Calculated properties

At the SG4 level, the (110) surface of NH4At [P-43m] (6.2 Å film) (remark: doubtful: it includes the strain energy of another functional's geometry) shows an E_surf of 0.11 J m⁻².
According to LDA, the (100) Pt2CuAl surface [I4/mmm, tetragonal] (6.0 Å thick film) (remark: doubtful: it includes the strain energy of another functional's geometry) has an E_surf of 2.26 J m⁻².